Simulation summary

Task: estimate the MACE-MPA-0 (machine-learned potential) result for intermetallic ZnZr₄In₅ [P4/mmm] (remark: doubtful: it relaxed to a cell whose proportions differ from the given one's by over 8%).
Answer: energy of formation -0.22 eV per atom

Task: estimate the PBE+U result for barium nickel hafnium oxide (BaNi₂HfO₆) [R-3c].
Answer: largest spin moment on one atom 1.450 μB

Q: What does rev-vdW-DF2 give for ordered Ge₀.₅Si₀.₅C [R3m] (at 4.5 GPa)?
A: The density of states within about 0.2 eV of the Fermi level is 0.171 states/eV per atom.

Q: What does PET-OMat-S (machine-learned potential) give for tantalum vanadium germanide (Ta₄V₂Ge₅) [Ibam]?
A: The shear modulus (Hill average) is 88.19 GPa, the Young's modulus (Hill average) is 227.0 GPa, the Poisson's ratio (Hill average) is 0.287, the longitudinal speed of sound in a polycrystal is 5.083 km/s, the transverse speed of sound in a polycrystal is 2.779 km/s and the elastic Debye temperature is 368.3 K.